DFT results

At the r2SCAN level, Ca₆Ag₂Al (No. 71) shows an Ag 4d orbital occupancy per atom of 9.9, a centre of gravity of the occupied Ag 4d states with respect to the Fermi energy of -5.19 eV, an Al 3p orbital occupancy per atom of 3.6 and a centre of gravity of the occupied Al 3p states with respect to the Fermi energy of -1.06 eV. At the r2SCAN+rVV10 level, C₁₈H₂₈CoN₆O₁₂ (No. 2) shows a C 2p orbital occupancy per atom of 2.4, a C 2p-band center vs. VBM (occupied states) of -6.46 eV, an O 2p orbital occupancy per atom of 4.7 and an O 2p-band center vs. VBM (occupied states) of -4.82 eV. According to r2SCAN, YPtSi (No. 187) has an Y 4d orbital occupancy per atom of 1.9, a centre of gravity of the occupied Y 4d states with respect to the Fermi energy of -2.77 eV, a Pt 5d orbital occupancy per atom of 9.0, a centre of gravity of the occupied Pt 5d states with respect to the Fermi energy of -3.93 eV, a Si 3p orbital occupancy per atom of 3.1 and a centre of gravity of the occupied Si 3p states with respect to the Fermi energy of -3.10 eV. At the r2SCAN level, Mg3ZnIn3 (Cmmm) shows a Zn 3d orbital occupancy per atom of 10, a centre of gravity of the occupied Zn 3d states with respect to the Fermi energy of -7.62 eV, an In 5s orbital occupancy per atom of 1.5, a centre of gravity of the occupied In 5s states with respect to the Fermi energy of -5.41 eV, an In 5p orbital occupancy per atom of 2.7 and a centre of gravity of the occupied In 5p states with respect to the Fermi energy of -2.94 eV. According to r2SCAN+U, BaLa₂Cr₂O₇ (No. 139) has a Cr 3d orbital occupancy per atom of 4.1, a Cr 3d-band center vs. VBM (occupied states) of -2.43 eV, an O 2p orbital occupancy per atom of 5.0 and an O 2p-band center vs. VBM (occupied states) of -3.04 eV. According to r2SCAN+rVV10, Sc₃SbTe₃ (No. 214) has a Te 5s orbital occupancy per atom of 1.8, a centre of gravity of the occupied Te 5s states with respect to the Fermi energy of -11.23 eV, a Te 5p orbital occupancy per atom of 4.6 and a centre of gravity of the occupied Te 5p states with respect to the Fermi energy of -2.78 eV. At the r2SCAN+rVV10 level, Pd₂RuTe₆ (No. 58) shows a Te 5p orbital occupancy per atom of 4.1 and a centre of gravity of the occupied Te 5p states with respect to the Fermi energy of -3.51 eV. At the r2SCAN+rVV10 level, C₇H₆N₂O₅ (No. 9) shows a C 2p orbital occupancy per atom of 2.7, a C 2p-band center vs. VBM (occupied states) of -4.65 eV, a H 1s orbital occupancy per atom of 0.7, a H 1s-band center vs. VBM (occupied states) of -5.22 eV, an O 2p orbital occupancy per atom of 4.3 and an O 2p-band center vs. VBM (occupied states) of -3.35 eV.